With DFT (PBEsol), we obtain for WLuN₃ [R3c] a stiffness matrix element C33 of 210.9 GPa, a stiffness matrix element C44 of 32.14 GPa, a Poisson's ratio from the Hill-averaged bulk and shear moduli of 0.390, a longitudinal sound speed in the polycrystalline material of 4.751 km/s, a polycrystalline transverse sound velocity of 2.016 km/s and a Debye temperature (elastic) of 297.8 K.
Calculations on Ni₈W [I4/mmm] with DFT (PBEsol) yield a stiffness matrix element C33 of 331.4 GPa, a stiffness matrix element C44 of 148.7 GPa, a Poisson's ratio from the Hill-averaged bulk and shear moduli of 0.317, a longitudinal sound speed in the polycrystalline material of 5.899 km/s, a polycrystalline transverse sound velocity of 3.051 km/s and a Debye temperature (elastic) of 459.3 K.
With DFT (PBEsol), we obtain for ScTiCu₄SiAl [P4/mmm] a stiffness matrix element C33 of 166.3 GPa, a stiffness matrix element C44 of 84.05 GPa, a Poisson's ratio from the Hill-averaged bulk and shear moduli of 0.337, a longitudinal sound speed in the polycrystalline material of 5.803 km/s, a polycrystalline transverse sound velocity of 2.881 km/s and a Debye temperature (elastic) of 405.2 K.
With DFT (PBEsol), we obtain for Mg2PH [R-3m] a stiffness matrix element C33 of 100.4 GPa, a stiffness matrix element C44 of 11.34 GPa, a Poisson's ratio from the Hill-averaged bulk and shear moduli of 0.295, a longitudinal sound speed in the polycrystalline material of 6.841 km/s, a polycrystalline transverse sound velocity of 3.691 km/s and a Debye temperature (elastic) of 449.5 K.
Calculations on ZnPd₂Ta [P4/mmm] with hybrid DFT (HSE06) yield a stiffness matrix element C33 of 228.6 GPa, a stiffness matrix element C44 of 105.5 GPa, a Poisson's ratio from the Hill-averaged bulk and shear moduli of 0.314, a longitudinal sound speed in the polycrystalline material of 4.701 km/s, a polycrystalline transverse sound velocity of 2.448 km/s and a Debye temperature (elastic) of 330.1 K.
Calculations on Ga₂S₅ [I4/m] with DFT (PBEsol) yield a stiffness matrix element C33 of 122.4 GPa, a stiffness matrix element C44 of 19.44 GPa, a Poisson's ratio from the Hill-averaged bulk and shear moduli of 0.152, a longitudinal sound speed in the polycrystalline material of 4.378 km/s, a polycrystalline transverse sound velocity of 2.804 km/s and a Debye temperature (elastic) of 336.0 K.
Calculations on InZnAu₄Ba [I-4m2] with hybrid DFT (HSE06) yield a stiffness matrix element C33 of 129.4 GPa, a stiffness matrix element C44 of 15.23 GPa, a Poisson's ratio from the Hill-averaged bulk and shear moduli of 0.371, a longitudinal sound speed in the polycrystalline material of 2.898 km/s, a polycrystalline transverse sound velocity of 1.314 km/s and a Debye temperature (elastic) of 158.8 K.
Calculations on Ba₂HFCl₂ [P-4m2] with HSE12 yield a stiffness matrix element C33 of 55.38 GPa, a stiffness matrix element C44 of 19.82 GPa, a Poisson's ratio from the Hill-averaged bulk and shear moduli of 0.289, a longitudinal sound speed in the polycrystalline material of 3.904 km/s, a polycrystalline transverse sound velocity of 2.125 km/s and a Debye temperature (elastic) of 247.1 K.
Calculations on Sn₂LaMg [P4/mmm] with DFT (PBEsol) yield a stiffness matrix element C33 of 107.6 GPa, a stiffness matrix element C44 of 38.43 GPa, a Poisson's ratio from the Hill-averaged bulk and shear moduli of 0.261, a longitudinal sound speed in the polycrystalline material of 3.978 km/s, a polycrystalline transverse sound velocity of 2.263 km/s and a Debye temperature (elastic) of 252.7 K.
Calculations on Sc₂AsO₂ [I4/mmm] with DFT (r2SCAN) yield a stiffness matrix element C33 of 172.7 GPa, a stiffness matrix element C44 of 5.67 GPa and a Poisson's ratio from the Hill-averaged bulk and shear moduli of 0.368.
With hybrid DFT (HSE06), we obtain for ZrV3P2 [I4mm] a stiffness matrix element C33 of 362.7 GPa, a stiffness matrix element C44 of 107.4 GPa and a Poisson's ratio from the Hill-averaged bulk and shear moduli of 0.317.
With DFT (PBEsol), we obtain for Zr3Pt2 [P-3m1] a stiffness matrix element C33 of 135.1 GPa, a stiffness matrix element C44 of 21.35 GPa and a Poisson's ratio from the Hill-averaged bulk and shear moduli of 0.469.
Calculations on PbBaSO₆ [P312] with DFT (PBEsol) yield a stiffness matrix element C33 of 111.7 GPa, a stiffness matrix element C44 of 32.89 GPa, a Poisson's ratio from the Hill-averaged bulk and shear moduli of 0.335, a longitudinal sound speed in the polycrystalline material of 4.852 km/s, a polycrystalline transverse sound velocity of 2.418 km/s and a Debye temperature (elastic) of 331.1 K.
With DFT (PBEsol), we obtain for Ga₂AgZr [P4/mmm] a stiffness matrix element C33 of 178.6 GPa, a stiffness matrix element C44 of 68.52 GPa, a Poisson's ratio from the Hill-averaged bulk and shear moduli of 0.290, a longitudinal sound speed in the polycrystalline material of 4.864 km/s, a polycrystalline transverse sound velocity of 2.646 km/s and a Debye temperature (elastic) of 341.2 K.
With hybrid DFT (HSE06), we obtain for PdTiHf [P4/nmm] a stiffness matrix element C33 of 174.5 GPa, a stiffness matrix element C44 of 73.13 GPa, a Poisson's ratio from the Hill-averaged bulk and shear moduli of 0.314, a longitudinal sound speed in the polycrystalline material of 4.695 km/s, a polycrystalline transverse sound velocity of 2.446 km/s and a Debye temperature (elastic) of 312.8 K.
Calculations on Ca₂LiNS [P4/mmm] with DFT (PBEsol) yield a stiffness matrix element C33 of 129.8 GPa, a stiffness matrix element C44 of 37.63 GPa, a Poisson's ratio from the Hill-averaged bulk and shear moduli of 0.198, a longitudinal sound speed in the polycrystalline material of 7.253 km/s, a polycrystalline transverse sound velocity of 4.449 km/s and a Debye temperature (elastic) of 566.9 K.
With rVV10, we obtain for TiAs₂O₆Cl₂ [P-3] a stiffness matrix element C33 of 16.95 GPa, a stiffness matrix element C44 of 8.69 GPa and a Poisson's ratio from the Hill-averaged bulk and shear moduli of 0.135.
Calculations on Zn₂SrTeO₆ [R-3] with DFT (PBEsol) yield a stiffness matrix element C33 of 124.5 GPa, a stiffness matrix element C44 of 34.27 GPa, a Poisson's ratio from the Hill-averaged bulk and shear moduli of 0.307, a longitudinal sound speed in the polycrystalline material of 5.493 km/s, a polycrystalline transverse sound velocity of 2.901 km/s and a Debye temperature (elastic) of 403.5 K.
Calculations on Sn₃Se₄Te₂ [P-3m1] with rVV10 yield a stiffness matrix element C33 of 19.50 GPa, a stiffness matrix element C44 of 8.45 GPa and a Poisson's ratio from the Hill-averaged bulk and shear moduli of 0.323.
Calculations on AuMgBa [P4/nmm] with hybrid DFT (HSE06) yield a stiffness matrix element C33 of 11.05 GPa, a stiffness matrix element C44 of 11.77 GPa, a Poisson's ratio from the Hill-averaged bulk and shear moduli of 0.235, a longitudinal sound speed in the polycrystalline material of 2.180 km/s, a polycrystalline transverse sound velocity of 1.284 km/s and a Debye temperature (elastic) of 133.2 K.
Calculations on Rh₃Ca₂P [R-3m] with DFT (PBEsol) yield a stiffness matrix element C33 of 232.3 GPa, a stiffness matrix element C44 of 36.50 GPa, a ħω_p (directional average) of 3.904 eV, an in-plane Drude plasma frequency of 3.531 eV, a c-axis Drude plasma frequency of 4.558 eV and a product of resistivity and electron mean free path, averaged over directions of 14.98 10⁻¹⁶ Ω m².
Calculations on AuNaK₂O [P4/mmm] with DFT (PBEsol) yield a stiffness matrix element C33 of 59.23 GPa, a stiffness matrix element C44 of 13.91 GPa, a Poisson's ratio from the Hill-averaged bulk and shear moduli of 0.251, a longitudinal sound speed in the polycrystalline material of 3.265 km/s, a polycrystalline transverse sound velocity of 1.883 km/s and a Debye temperature (elastic) of 213.4 K.
With DFT (PBEsol), we obtain for SnCu₂MgTe₄ [P-42m] a stiffness matrix element C33 of 65.29 GPa, a stiffness matrix element C44 of 21.61 GPa, a Poisson's ratio from the Hill-averaged bulk and shear moduli of 0.345, a longitudinal sound speed in the polycrystalline material of 3.592 km/s, a polycrystalline transverse sound velocity of 1.748 km/s and a Debye temperature (elastic) of 189.6 K.
With hybrid DFT (HSE06), we obtain for CoPdGe4 [R-3m] a stiffness matrix element C33 of 160.3 GPa, a stiffness matrix element C44 of 46.30 GPa, a Poisson's ratio from the Hill-averaged bulk and shear moduli of 0.347, a longitudinal sound speed in the polycrystalline material of 4.746 km/s, a polycrystalline transverse sound velocity of 2.295 km/s and a Debye temperature (elastic) of 303.8 K.
With DFT (PBEsol), we obtain for LaMgAsO [P4/nmm] a stiffness matrix element C33 of 89.40 GPa, a stiffness matrix element C44 of 31.98 GPa, a Poisson's ratio from the Hill-averaged bulk and shear moduli of 0.255, a longitudinal sound speed in the polycrystalline material of 4.772 km/s, a polycrystalline transverse sound velocity of 2.737 km/s and a Debye temperature (elastic) of 334.5 K.
Calculations on V₂BiLuO₈ [I-4] with DFT (PBEsol) yield a stiffness matrix element C33 of 205.2 GPa, a stiffness matrix element C44 of 53.06 GPa, a Poisson's ratio from the Hill-averaged bulk and shear moduli of 0.332, a longitudinal sound speed in the polycrystalline material of 5.609 km/s, a polycrystalline transverse sound velocity of 2.811 km/s and a Debye temperature (elastic) of 411.1 K.
Calculations on AlIn₂ScN₄ [R3m] with DFT (PBEsol) yield a stiffness matrix element C33 of 411.7 GPa, a stiffness matrix element C44 of 108.8 GPa, a Poisson's ratio from the Hill-averaged bulk and shear moduli of 0.257, a longitudinal sound speed in the polycrystalline material of 7.375 km/s, a polycrystalline transverse sound velocity of 4.217 km/s and a Debye temperature (elastic) of 624.2 K.
Calculations on La₂Mg₂Sb₂N [I4/mmm] with hybrid DFT (HSE06) yield a stiffness matrix element C33 of 138.3 GPa, a stiffness matrix element C44 of 29.01 GPa, a Poisson's ratio from the Hill-averaged bulk and shear moduli of 0.232, a longitudinal sound speed in the polycrystalline material of 4.556 km/s, a polycrystalline transverse sound velocity of 2.691 km/s and a Debye temperature (elastic) of 308.0 K.
Calculations on ZrSc₂SrO₆ [P-3m1] with DFT (PBEsol) yield a stiffness matrix element C33 of 253.2 GPa, a stiffness matrix element C44 of 50.04 GPa, a Poisson's ratio from the Hill-averaged bulk and shear moduli of 0.347, a longitudinal sound speed in the polycrystalline material of 6.958 km/s, a polycrystalline transverse sound velocity of 3.371 km/s and a Debye temperature (elastic) of 474.7 K.
With vdW-DF-cx, we obtain for CaZn2In [P4/mmm] a stiffness matrix element C33 of 75.34 GPa, a stiffness matrix element C44 of 42.56 GPa, a Poisson's ratio from the Hill-averaged bulk and shear moduli of 0.246, a longitudinal sound speed in the polycrystalline material of 4.044 km/s, a polycrystalline transverse sound velocity of 2.348 km/s and a Debye temperature (elastic) of 281.5 K.
Calculations on Ir₂WSi₂ [P-3m1] with DFT (PBEsol) yield a stiffness matrix element C33 of 301.9 GPa, a stiffness matrix element C44 of 49.77 GPa, a ħω_p (directional average) of 5.670 eV, an in-plane Drude plasma frequency of 5.726 eV, a c-axis Drude plasma frequency of 5.559 eV and a product of resistivity and electron mean free path, averaged over directions of 8.993 10⁻¹⁶ Ω m².
With DFT (PBEsol), we obtain for Al₂Ni₄TiSc [P4/mmm] a stiffness matrix element C33 of 217.3 GPa, a stiffness matrix element C44 of 89.12 GPa, a Poisson's ratio from the Hill-averaged bulk and shear moduli of 0.310, a longitudinal sound speed in the polycrystalline material of 6.415 km/s, a polycrystalline transverse sound velocity of 3.368 km/s and a Debye temperature (elastic) of 478.4 K.